Calculated properties

harmonic transition-state theory on r²SCAN+rVV10//rev-vdW-DF2 gives the surface reaction SiF₂CH₃_ads → CH₃_ads + SiF₂_ads on tetragonal WSi₂(112), Si termination (remark: the same calculation in rev-vdW-DF2 missed its lab check on barriers; only an estimate, as no saddle converged) a log10 k_fwd (s⁻¹) at 200 °C of 2.7, a log10 k_fwd (s⁻¹) at 300 °C of 4.3, a log10 k_fwd (s⁻¹) at 400 °C of 5.4 and a log10 of the reverse rate coefficient in s⁻¹ per surface site at 300 °C, for unit coverages of the reacting species of 2.3. optB88-vdW//rev-vdW-DF2 gives SiH4 adsorbed on Si-terminated tetragonal MoSi2(112) precovered with 4.0 N(CH3)2 per nm² (1.24 nm² cell) (remark: the same calculation in rev-vdW-DF2 missed its lab check on clean surfaces) a binding energy to the surface (negative if bound) of -0.32 eV and a ΔE_ads relative to the clean surface (positive = weaker adsorption) of -0.05 eV. DFT (r2SCAN) gives Ti at the coincidence-site interface joining Mo(001) to TiN(001) (one solute atom per 0.79 nm², matched at 8:9 surface cells, rotated by 45°, TiN strained by -0.7% and -0.7%) (remark: this method missed its lab check; an idealized interface, with no sites tried inside the TiN) a Rice-Wang change in cleavage work per impurity atom (negative when embrittling), impurity left on the TiN side of the cleaved interface of 3.43 eV and a W_sep(segregated) − W_sep(clean) per unit area, solute on the TiN fracture surface of 0.69 J/m^2. rev-vdW-DF2 predicts that H loss from adsorbed NH₃ to give NH₂* and H* on Rh(111) after preadsorption of 1.9 C5H5 per nm² (1.57 nm² cell) (remark: this method missed its lab check on clean surfaces' barriers) has an intrinsic activation energy of the surface step, from the adsorbed reactant of 1.27 eV, a reverse activation barrier from the separately adsorbed products of 1.19 eV and a transition-state energy relative to the gas-phase reactant of 0.38 eV. ωB97M-V//r²SCAN+rVV10 gives Ni(MeCp)2 adsorbed on hydroxylated α-Al2O3(0001), with 15.3 bridging OH per nm² (coverage 0.73 per nm², intact) (remark: not checked against measurements) a ΔE_ads (negative means binding) of -0.88 eV. r²SCAN + transition-state theory with r²SCAN vibrations predicts that Al₄Ca (I4/mmm) (0.2 at.% excess Al) (remark: this method missed its lab check on diffusion in compounds; a lower path may exist) has an E_a(Ca, ⊥ c, 300 °C) for net transport, non-tracer of 1.84 eV, a log10 of the mass-transport (not tracer) diffusion coefficient of Ca in cm²/s at 100 °C in the basal plane of -32.0, a log10 of the mass-transport (not tracer) diffusion coefficient of Ca in cm²/s at 300 °C in the basal plane of -22.7, a log10 of the mass-transport (not tracer) diffusion coefficient of Ca in cm²/s at 400 °C in the basal plane of -20.4, a frequency factor D_0 for net calcium transport perpendicular to the c axis (not tracer diffusion) of 3e-07 cm²/s and a basal-plane activation volume ΔV* of the net-transport diffusion coefficient of Ca (not the tracer coefficient) of 0.93 atomic volumes. r²SCAN+rVV10 predicts that MoCl5 adsorbed on a full inhibitor layer of acetic acid (bound by AcOH + NH2* → C2H3O2* + NH3; 4.3 per nm²) on amorphous Si3N4 with 4.3 NH2 and 4.3 NH per nm² (1.16 nm² cell) (remark: not checked against measurements; one patch of a glass that a learned potential made; the slab has a lower form) has a molecular adsorption energy (negative if bound) of -0.86 eV. PBEsol on r²SCAN+rVV10 geometries gives perovskite LaLuO3 ((001) film at +3% biaxial strain, space group P21/m, pseudocubic axes a ≤ b) (remark: not checked against measurements) an average BEC of La along a of 4.30 e, a mean Born effective charge Z*_bb of La of 3.75 e, an avg. La Born effective charge (BEC, cc component) of 4.26 e, an average BEC of Lu along a of 3.77 e, a mean Born effective charge Z*_bb of Lu of 3.79 e and an avg. Lu Born effective charge (BEC, cc component) of 3.88 e. HSE06 on r²SCAN+rVV10 geometries gives Hf₀.₂₅Zr₀.₇₅O₂:Ce (Pca2₁, Ce on 3.12% of cation sites) (stress-free, one quasi-random Zr24Hf7CeO64 cell, uniform polarization reversal with the polar and spacer layers swapping roles) (remark: another path to the same state is lower) a computed band gap (at the transition state) of 4.2 eV. PBEsol on HSE06 geometries predicts that Sn_Ga–Oᵢ in InGaZnO₄ (P2/m) (Ga and Zn ordered in rows, charge 0, spin 1/2, about C1 symmetry, nucleus: O with 2 Zn at 1.98 Å, 1 O at 2.14 Å, 1 Ga at 2.21 Å and 1 Sn at 2.21 Å, part of the defect, 2.14 Å from the atom with the most spin) (remark: this charge is never the stable one) has a ¹⁷O Fermi contact term of -51.4 MHz, an axial component of the ¹⁷O hyperfine tensor, (A∥ − A_iso)/2 of -56.5 MHz, a C_Q(¹⁷O) of -4.83 MHz and an atomic spin population (Voronoi partitioning) of 0.360 electrons. optB88-vdW//r²SCAN+rVV10 predicts that the reaction [C4H9S]* + MoCl5 → Cl* + [C4H9S]MoCl4 at a full inhibitor layer of butanethiol (bound by BuSH → C4H9S* + H*; 5.1 per nm²) on clean C54-TiSi₂(001) (1.57 nm² cell) (remark: not checked against measurements; other bonds change too; the slab has a lower form) has an E(adsorbed products) − E(separated reactants) of -1.77 eV and a ΔE, separated reactants → separated products of 0.05 eV. ωB97X-D3(BJ) gives gaseous HfCl2(OMe)2 (name: dichlorodimethoxohafnium) a zero point energy (ZPE) of 2.338 eV. PBEsol (partly with r²SCAN force constants) + T-matrix and Boltzmann transport predicts that the point defect As_O in ZnO (charge -1, no free-carrier scattering, 1e20 defects/cm³) (remark: the same calculation in r2SCAN missed its lab check on dopants that give free carriers; the defect's scattering is probably a little low) has an avg. phonon-defect scattering rate (ΔIFC only, f = 1.5 THz) of 9.6 ns⁻¹, an avg. phonon-defect scattering rate (ΔIFC only, f = 2 THz) of 63 ns⁻¹, an avg. phonon-defect scattering rate (ΔIFC only, f = 3 THz) of 63 ns⁻¹ and an avg. phonon-defect scattering rate (ΔIFC only, f = 4 THz) of 65 ns⁻¹. r²SCAN+rVV10 gives wurtzite AlN with Lu on 41.7% of the cation sites (stress-free, one quasi-random Al28Lu20N48 cell) an average Bader charge per Al atom of 2.48 e, an average Bader charge per Lu atom of 1.92 e and an average Bader charge per N atom of -2.25 e. a collision-limit estimate on ωB97M(2)//PBE0-D3(BJ) predicts that the gas-phase reaction ZnH(SiH3) → ZnH + SiH3 (remark: not checked against measurements) has an upper bound on log10(k∞/s⁻¹) at 200 °C of -14.6, an upper bound on log10(k∞/s⁻¹) at 300 °C of -9.1 and an upper bound on log10(k∞/s⁻¹) at 400 °C of -5.2. r²SCAN+rVV10 predicts that MoOF4 adsorbed on a full inhibitor layer of acetic acid (bound by AcOH + OH* → C2H3O2* + H2O; 3.4 per nm²), less one molecule per cell, on amorphous SiO₂ with 4.1 OH/nm² (1.45 nm² cell) (remark: one patch of a glass that a learned potential made; the slab has a lower form) has a closest approach of the molecule's Mo to any surface O atom of 2.35 Å, a Δz of the precursor's Mo from the undisturbed layer's top heavy atom, positive above it of -1.5 Å and a Bader net charge of the adsorbate of -0.09 e. ωB97X-D3(BJ) gives gaseous TaF (name: tantalum monofluoride) a net Hirshfeld charge on the Ta atom of 0.19 e, a net Hirshfeld charge on the F atom of -0.19 e, a Hirshfeld spin population ρ_spin(Ta) of 2.00 and a Hirshfeld spin population ρ_spin(F) of 0.00. transition-state theory on rev-vdW-DF2//r²SCAN+rVV10 (no better than guessing on published processes) predicts that the initial uptake of bis(diethylamino)silane after the inhibitor aniline (100 Pa; a full layer wherever it stays) on W(110) (bare) against a-Si₃N₄ terminated by NH₂ at 4.3 per nm² and NH at 4.3 per nm² (precursor at 10 Pa) (remark: this method missed its lab check on sticking probabilities; first steps on ideal surfaces, not a film's selectivity; one patch of a glass that a learned potential made; the slab has a lower form; this approach missed its lab check on selectivity; uptake on W(110) may be too high) has a log10 of the uptake rate ratio of W(110) to Si₃N₄ at 150 °C of 13.5, a log10 of the uptake rate ratio of W(110) to Si₃N₄ at 250 °C of 12.4 and a log10 of the uptake rate ratio of W(110) to Si₃N₄ at 350 °C of 11.6. PBE0-D3(BJ)//ωB97X-D3(BJ) gives Ir(NH₂)₂⁻ formation through loss of neutral NH₂ in DEA to gaseous Ir(NH₂)₃ (remark: not checked against measurements) a minimum energy thermochemically required for the reaction at 0 K of 2.36 eV. ωB97M-V without VV10//ωB97X-D3(BJ) predicts that gaseous ZrCl3(OtBu) (name: (tert-butoxo)trichlorozirconium) (remark: not checked against measurements) has an isotropic static electronic polarizability of 20.4 Å³. HSE06 on r²SCAN+rVV10 geometries predicts that polar o-Hf₀.₅Zr₀.₅O₂ with 6.25% of the cations replaced by Al and 1.56% of the O sites left vacant as compensation ((111) film at -1% biaxial strain, one quasi-random Hf15Zr15Al2O63 cell) (remark: not checked against measurements) has a computed band gap (counting any defect levels) of 5.2 eV. hybrid DFT (HSE06) gives nitrogen vacancy (V_N) in the vicinity of the Al₂O₃/GaN(0001) interface (4.1 Å into the GaN from interface 1, the Ga face, (0001), of GaN against Al2O3, at a site bonded to 4 Ga) (remark: one site in one model) a net spin magnetic moment in charge state +2 of 1 μ_B, a shortest Ga···Ga separation across the vacancy, charge state +2 of 3.53 Å and a max. Hirshfeld spin per atom (Ga, q = +2) of 0.16 μ_B. a collision-limit estimate on ωB97M(2)//PBE0-D3(BJ) predicts that the gas-phase reaction In(guan) → In + guan (guan: N,N'-diisopropyl-2-dimethylamidoguanidinato) (remark: not checked against measurements; spin-orbit coupling is treated only roughly) has an upper bound on log10(k∞/s⁻¹) at 200 °C of -18.9, an upper bound on log10(k∞/s⁻¹) at 300 °C of -12.6 and an upper bound on log10(k∞/s⁻¹) at 400 °C of -8.2. hybrid DFT (HSE06) gives F_O–Ti_Hf in baddeleyite-type HfO₂ (in its lowest form at each charge) (remark: its two charges lie on unlike sites or axes; not checked against measurements) a transition level ε(+1/0) measured from the VBM of 3.28 eV, a ∂(ε(+1/0) − E_VBM)/∂P of 19 meV/GPa and a pressure coefficient of the (+1/0) transition level relative to the conduction band, as depth below the CBM of -19 meV/GPa. rev-vdW-DF2 predicts that the reaction CoH(PF3)4* → Co(PF3)4* + H* on Al/Co-terminated CoAl(110) has a length of the breaking Co-H bond in the transition state of 2.00 Å, an abs(ν_imag) at the TS, rigid slab of 316 cm^-1, a net Bader charge of the adsorbate at the transition state of -0.55 e and a zero-point energy correction to the forward activation energy of -0.16 eV. DD-PBE0 on HSE06 geometries gives Va_Ge–Va_Si in zinc blende SiGe (F4̄3m) (an ordered alloy, charge -1, spin 1/2, about C1 symmetry, nucleus: Si with 3 Ge at 2.40 to 2.51 Å, 5.75 Å from the atom with the most spin) (remark: the ground state is unsure; sensitive to the k-mesh; rough, as it's sensitive to the k-mesh; the isotropic part lacks core polarization) an isotropic hyperfine interaction with the ²⁹Si nucleus of 32.3 MHz and an anisotropic ²⁹Si hyperfine constant b (A∥ = a + 2b) of 2.81 MHz. DFT (r2SCAN) predicts that Ge migration by the interstitial mechanism in HfZrO4 (Pc) (an ordered alloy, path: the lowest for long-range travel along one line, charge 0) (remark: a rival form or path lies close; not checked against measurements) has a ΔP_min, lowest principal value of the transition-state elastic dipole tensor less the orientational average of the ground-state one (P > 0 for expansion) of -15.8 eV, an intermediate principal component of the activation elastic dipole, saddle point minus orientation-averaged ground state (positive if it expands the crystal) of 7.0 eV and a max. principal value of the migration dipole tensor, transition state minus orientational average of the ground state (> 0 for expansion) of 22.0 eV. r²SCAN+rVV10 predicts that initially bare Ge(100), with buckled dimers (p(2×2)), after adsorbing 1.6 F per nm² (1.28 nm² cell) (remark: from a provisional projection) has a back-bond strength as mean ICOHP before modification, Ge–Ge bonds that stay intact at surface Ge bonding to 1 added F of -4.86 eV and a mean ICOHP of remaining germanium–germanium back bonds after the modification at surface Ge attached to 1 added F of -5.02 eV. r²SCAN+rVV10 gives an isolated Cu adatom on Cu(111) with in-surface Au at a concentration of 1/4 ML (remark: not checked against measurements; the added element's arrangement is assumed) an activation energy for adatom hopping along the easiest direction of 0.284 eV. r²SCAN+rVV10//rev-vdW-DF2 gives the reaction MoH2Cp2* + H* → MoHCp2* + H2* on Mo(110) (remark: the same calculation in rev-vdW-DF2 missed its lab check; only an estimate, as no saddle converged) an activation barrier with respect to the separately adsorbed reactants of 1.78 eV. r²SCAN+rVV10 gives one Ag atom on a free-standing GaS monolayer missing one S atom from its upper face (where it lands from below) (remark: this method missed its lab check) a h above the central plane of the sheet of -3.95 Å. rev-vdW-DF2 gives the HCOOH/Ru(0001) adsorption system a ΔZPVE on adsorption of 0.01 eV, a q_Bader(ads) of -0.06 e, a Δφ on adsorption at 1.02 nm² per adsorbate of -0.65 eV and a highest adsorbate normal-mode frequency (harmonic approximation) of 3009 cm^-1.